Simulation summary

Q: What does transition-state theory on rev-vdW-DF2//r2SCAN+rVV10 give for the reaction O-AlMe(OiPr)* → O-AlMe(OH)* + MeCH=CH2 (alkene elimination; following O-H* + AlMe2(OiPr) → O-AlMe(OiPr)* + CH4; the grafted Al is bonded to one O and one OH of the surface) on α-cristobalite SiO2(101) with 4.9 single silanols per nm² (1.63 nm² cell) (remark: not checked against measurements)?
A: The log10 of the rate constant in s⁻¹ at 100 °C is -10.4, the log10 of the rate constant in s⁻¹ at 200 °C is -5.4, the log10 of the rate constant in s⁻¹ at 300 °C is -2.2 and the log10 of the rate constant in s⁻¹ at 400 °C is 0.1.

Task: estimate the transition-state theory on rev-vdW-DF2//r2SCAN+rVV10 result for the reaction Si3H8(g) + H* → SiH3* + Si2H6(g) (exchange with a surface group; the molecule's Si atom gives one of its own H atoms to the leaving group, and takes the surface's) at a surface Ge atom next to Si on Si(001)-2x1:H (2.36 nm² cell) (remark: not checked against measurements).
Answer: log₁₀ of the first-order rate constant for reaction from the adsorbed state, in s⁻¹, at 800 °C 5.3 and log₁₀ of the first-order rate constant for reaction from the adsorbed state, in s⁻¹, at 1000 °C 6.4

Q: What does transition-state theory on r2SCAN+rVV10 give for the etch step (*Si)(*SiH)2SiH + HF(g) + H2O(g) → (*Si)(*SiH)2SiF + H2(g) + H2O(g) (HF replacing H, with H2O as the proton's relay) on Si(110) with a monolayer of H (one on each outermost Si atom) (1.25 nm² cell) (remark: this method missed its lab check on barriers)?
A: The base-10 logarithm of the first-order rate constant in s⁻¹ for reaction of the adsorbed reactant at 25 °C is -8.6, the base-10 logarithm of the first-order rate constant in s⁻¹ for reaction of the adsorbed reactant at 250 °C is -0.7 and the base-10 logarithm of the first-order rate constant in s⁻¹ for reaction of the adsorbed reactant at 600 °C is 3.4.